Simulation summary

tetragonal CuAu3 (space group #139) by r²SCAN+D4 -> electronic density of states near the Fermi level (within about 0.2 eV) 0.266 states/eV per atom, Fermi-surface average of v_F 11.91 10⁵ m/s
Mg3CuS3Se (space group Cm) by GGA-PBEsol -> electronic density of states near the Fermi level (within about 0.2 eV) 0.509 states/eV per atom, G_VRH 11.30 GPa, Young's modulus E in the Hill approximation 31.88 GPa, VRH Poisson's ratio 0.411, longitudinal acoustic velocity (polycrystalline average) 5.032 km s⁻¹, polycrystalline shear wave velocity 1.957 km s⁻¹
Co4Ga3Ge (space group P4/mmm), +1% uniaxial strain along [110] by r²SCAN+rVV10 -> electronic density of states near the Fermi level (within about 0.2 eV) 0.385 states/eV per atom, spin polarisation near the Fermi level 28.69 %, highest spin magnetic moment among all atomic sites 0.772 μ_B, strain-induced change in total energy 0.778 meV per atom, uniaxial normal stress (compression negative) 2.105 GPa
triclinic Si5Ge3 (space group #1) by optB88-vdW -> electronic density of states near the Fermi level (within about 0.2 eV) 0.097 states/eV per atom
rhombohedral Rh3Ca2As (space group #166), +0.5% biaxial strain parallel to (0001) by r²SCAN -> electronic density of states near the Fermi level (within about 0.2 eV) 0.488 states/eV per atom, strain-induced change in total energy 0.612 meV per atom, ⟨σ_∥⟩ (tension positive) 1.064 GPa
Sn5Ge2Si3 (space group Imm2), -2.4% biaxial strain in the (100) plane, other dimensions held by WC -> electronic density of states near the Fermi level (within about 0.2 eV) 0.112 states/eV per atom
AgRhTe2 (space group R-3m) by GGA-PBEsol -> electronic density of states near the Fermi level (within about 0.2 eV) 0.235 states/eV per atom, Fermi-surface average of v_F 3.459 10⁵ m/s, G_VRH 13.33 GPa, Young's modulus E in the Hill approximation 37.56 GPa, stiffness matrix element C11 80.76 GPa, stiffness matrix element C12 46.68 GPa
tetragonal V2Te (space group #129) by HSE06+D3(BJ) -> electronic density of states near the Fermi level (within about 0.2 eV) 0.565 states/eV per atom
B2 cobalt aluminide (space group #221) by rSCAN -> electronic density of states near the Fermi level (within about 0.2 eV) 0.407 states/eV per atom, Fermi-surface average of v_F 3.105 10⁵ m/s
tetragonal PdMnTiHf (space group #99) by MS-PBEl -> electronic density of states near the Fermi level (within about 0.2 eV) 0.626 states/eV per atom, Fermi-surface average of v_F 4.113 10⁵ m/s
tetragonal PtAl2BaSi (space group #107), in the BaMg2PtSi lattice by GGA-PBEsol -> electronic density of states near the Fermi level (within about 0.2 eV) 0.470 states/eV per atom, free-carrier plasma energy averaged over all directions 4.339 eV, Drude ħω_p (ab-plane component) 4.640 eV, c-axis Drude plasma frequency 3.663 eV, direction-averaged ρλ 15.81 10⁻¹⁶ Ω m², resistivity–mean free path product in the basal plane 13.68 10⁻¹⁶ Ω m²
orthorhombic AgRu (space group #51) by r²SCAN+rVV10 -> electronic density of states near the Fermi level (within about 0.2 eV) 0.953 states/eV per atom, Fermi-surface average of v_F 3.173 10⁵ m/s
trigonal Ag5ZrO3 (space group #157) by r²SCAN -> electronic density of states near the Fermi level (within about 0.2 eV) 0.144 states/eV per atom
Mg3Zn2 (space group P-3m1) by r²SCAN -> electronic density of states near the Fermi level (within about 0.2 eV) 0.196 states/eV per atom, free-carrier plasma energy averaged over all directions 5.263 eV, Drude ħω_p (ab-plane component) 5.571 eV, c-axis Drude plasma frequency 4.584 eV, direction-averaged ρλ 18.20 10⁻¹⁶ Ω m², resistivity–mean free path product in the basal plane 16.29 10⁻¹⁶ Ω m²
cubic InPd (space group #221), +2% equibiaxial strain in (111), other strain components zero by HSE06 -> electronic density of states near the Fermi level (within about 0.2 eV) 0.276 states/eV per atom, Fermi-surface average of v_F 12.62 10⁵ m/s, strain-induced change in total energy 12.55 meV per atom, ⟨σ_∥⟩ (tension positive) 5.360 GPa
B19 AuTi by GGA-PBEsol (remark: doubtful: the average over energy may be far from the value at the Fermi level itself, and can even change the other way) -> electronic density of states near the Fermi level (within about 0.2 eV) 0.970 states/eV per atom
trigonal In2B2NSb3 (space group #156) by HSEsol -> electronic density of states near the Fermi level (within about 0.2 eV) 0.123 states/eV per atom
Cd4S3Se (space group I4/mmm), +2% uniaxial strain along [100] by LDA -> electronic density of states near the Fermi level (within about 0.2 eV) 0.225 states/eV per atom
orthorhombic Ni2W3Ta (space group #42) by r²SCAN -> electronic density of states near the Fermi level (within about 0.2 eV) 0.797 states/eV per atom
orthorhombic RuMo3 (space group #71) by HSE06 -> electronic density of states near the Fermi level (within about 0.2 eV) 0.682 states/eV per atom, Fermi-surface average of v_F 5.471 10⁵ m/s
tetragonal HgZr2Mg2 (space group #139) by HSE06 -> electronic density of states near the Fermi level (within about 0.2 eV) 0.702 states/eV per atom, G_VRH 28.68 GPa, Young's modulus E in the Hill approximation 75.71 GPa, stiffness matrix element C11 88.46 GPa, stiffness matrix element C12 72.34 GPa, stiffness matrix element C13 57.07 GPa
cubic Pd3Si (space group #221), in the Ni3Si lattice by HSE06 -> electronic density of states near the Fermi level (within about 0.2 eV) 0.154 states/eV per atom, Fermi-surface average of v_F 3.575 10⁵ m/s
tetragonal metallic rhodium (Rh) (space group #139) by WC -> electronic density of states near the Fermi level (within about 0.2 eV) 1.502 states/eV per atom, Fermi-surface average of v_F 5.220 10⁵ m/s
tetragonal PdNiZr4 (space group #97) by HSE06 -> electronic density of states near the Fermi level (within about 0.2 eV) 0.726 states/eV per atom
tetragonal Al2Ta3 (space group #127) by vdW-DF-cx -> electronic density of states near the Fermi level (within about 0.2 eV) 0.317 states/eV per atom
orthorhombic TiZrSi (space group #69) by GGA-PBEsol -> electronic density of states near the Fermi level (within about 0.2 eV) 0.694 states/eV per atom, G_VRH 95.36 GPa, Young's modulus E in the Hill approximation 231.7 GPa, free-carrier plasma energy averaged over all directions 3.189 eV, direction-averaged ρλ 16.49 10⁻¹⁶ Ω m², VRH Poisson's ratio 0.215
SrCaAuGa (space group R3m), on the lattice of SrCaRhGa by r²SCAN+rVV10 -> electronic density of states near the Fermi level (within about 0.2 eV) 0.808 states/eV per atom, Fermi-surface average of v_F 3.847 10⁵ m/s
orthorhombic ZnCu2La2 (space group #71) by HSE06 -> electronic density of states near the Fermi level (within about 0.2 eV) 0.591 states/eV per atom
HfTiAu2 (space group P4mm), -2.25% biaxial strain in the (001) plane, other dimensions held by LDA -> electronic density of states near the Fermi level (within about 0.2 eV) 0.509 states/eV per atom, Fermi-surface average of v_F 4.509 10⁵ m/s, strain-induced change in total energy 21.89 meV per atom, ⟨σ_∥⟩ (tension positive) -9.864 GPa
TaTiSb (space group P4/nmm) by HSE12s -> electronic density of states near the Fermi level (within about 0.2 eV) 0.529 states/eV per atom
MgRh3B (space group Amm2) by HISS -> electronic density of states near the Fermi level (within about 0.2 eV) 0.492 states/eV per atom
tetragonal CoDySi3 (space group #107), in the DyIrSi3 lattice by HSE06 -> electronic density of states near the Fermi level (within about 0.2 eV) 0.246 states/eV per atom, spin polarisation near the Fermi level -1.89 %, highest spin magnetic moment among all atomic sites 5.034 μ_B